PBE+D3(BJ) predicts that a 2D form of MoSTe in P6_3mc, no. 186 (1 monolayer) has a ⟨dNN⟩ of 2.519 angstrom, a thickness between the outermost atoms of 3.391 angstrom and an a-axis lattice constant of 3.325 angstrom.
rev-vdW-DF2 predicts that a sheet of NiGa2S4 in P-3m1 (1 layer) (remark: doubtful: the smearing may have much effect on the result) has a density of states N(E) averaged over approximately EF ± 0.2 eV of 0.365 states/eV per atom, a spin polarization near the Fermi level of -25.89 % and a highest spin magnetic moment among all atomic sites of 1.129 μB.
DFT-PBEsol predicts that a neutral O monovacancy (site 5 of 6) in AlGaO3 in P1, no. 1 (cell size N_atoms = 30) has an avg. 1NN radial relaxation around the defect (+ outward, − inward) of -0.058 angstrom and a max. displacement of host atoms of 0.423 angstrom.
DFT-PBE gives Ni3S2 in R32 (under -3% of biaxial strain in the (0001) plane) an a-axis lattice constant of 5.551 angstrom and a cell length c of 7.313 angstrom. Experimentally, unstrained Ni3S2 (heazelwoodite, rhombohedral, R32) has a = 5.746, c = 7.134 Å.
DFT-PBE gives the (1 0 0) face of Co2NiSi6 in I4/mmm, no. 139 (7.6 Å slab) a surface energy of 1.59 J m-2.
DFT-PBE gives the (10-10) surface of AgLiCl2 in R-3m (4.3 Å film) an EA of 3.71 eV.
rev-vdW-DF2 gives a 2D form of BrIn in Cmcm, no. 63 (1 monolayer) a mh* (harmonic average over directions) of 0.617 m0.
DFT-PBEsol gives a neutral Cr monovacancy in AlCCrMo in P6_3mc, no. 186 (cell size N_atoms = 32) an avg. 1NN radial relaxation around the defect (+ outward, − inward) of -0.044 angstrom and a max. displacement of host atoms of 0.065 angstrom.
SevenNet-0 (machine-learned potential) gives the (11-20) face of OSSc2Se in P6_3mc, no. 186 (7.1 Å slab) a surface energy of 0.50 J m-2.
DFT (LDA) predicts that the (11-20) face of ordered Hf0.75Zr0.25N in R-3m, no. 166 (8.0 Å slab) (remark: doubtful: it includes the strain energy of another functional's geometry) has a surface energy of 3.37 J m-2.
DFT-r2SCAN predicts that a neutral P monovacancy (site 1 of 2) in LaO8P2Y in I-4m2, no. 119 (supercell size: 36 atoms, reference: pure elements) has an energy of formation of 13.22 eV.
MACE-MPA-0+D3(BJ) (machine-learned potential) gives ordered ScTa0.5Nb0.5O4 in Cm, no. 8 a K0 of 156 GPa.
PET-OMat-S+D3(BJ) (machine-learned potential) predicts that ordered Mg0.5Zn0.5SiAs2 in I-4, no. 82 has an average volume per atom of 22.3 Å3/atom.
DFT-r2SCAN predicts that a sheet of AlGaN2 has an E_vac − E_VBM of 5.53 eV.
DFT-r2SCAN predicts that the (1 1 0) face of zincblende Si0.5Ge0.5 in F-43m, no. 216 (3.9 Å slab, dangling bonds saturated with H) has a calculated energy band gap of 2.44 eV. Experiment gives Si0.5Ge0.5 (alloy, amorphous) an optical gap of 1.43 eV (film, hydrogenated a-Si,Ge:H, about 50 at.% Ge, magnetron sputtered, Tauc plot).
PET-OMat-S (machine-learned potential) gives a Hg substitutional on Ga in ordered Ga0.5Al1.5O3 in R3, no. 146 (1 out of 4) a substitution energy E_sub of 6.06 eV.
PBE+D3(BJ) gives ordered MgI1.25Br0.75 in Cm, no. 8 (remark: doubtful) an electron effective mass of 0.34 m0.
DFT-PBEsol gives the (11-20) face of ordered Ta0.5Nb0.5C in P-6m2, no. 187 (7.6 Å slab) a workfunction of 3.88 eV.
r2SCAN+rVV10 gives a 2D form of 1T-S2Sn (4-layer) an E_vac − E_VBM of 6.94 eV. Measurements on S2Sn (P-3m1) find an ionisation energy of 6.44 eV (single crystal, 300 K, slight surface contamination, possible band bending, XPS).
DFT-PBEsol gives the (11-20) surface of MgCd3SSe3 in R3m (8.5 Å film) a ⟨dNN⟩ of 2.528 angstrom, a slab thickness between the outermost nuclei of 6.984 angstrom and a minimum nearest-neighbour distance of 2.464 angstrom.
DFT-PBEsol predicts that a (010) film of CdHgZnTe3 (about 9 Å thick ({100} on the underlying tetragonal axes)) has a calculated Eg (direct) of 1.093 eV.
DFT-PBEsol predicts that the (100) surface of HfSnO4 in Cmmm (10.1 Å film) has an EA of 6.13 eV.
DFT-PBE predicts that a neutral Si vacancy (site 2 of 4) in Si in C2/m (48-atom cell) (remark: doubtful: the moment doesn't fit the electron count, so bands are partly filled on this k-mesh) has a net magnetic moment of the simulation cell (spin only) of 0.750 μB and a highest spin magnetic moment among all atomic sites of 0.172 μB.
DFT-PBE predicts that the (1 1 0) face of CrMnTe2 in P4/mmm, no. 123 (8.6 Å slab) has a ⟨dNN⟩ of 2.811 angstrom, a slab thickness between the outermost nuclei of 6.036 angstrom and a minimum nearest-neighbour distance of 2.756 angstrom.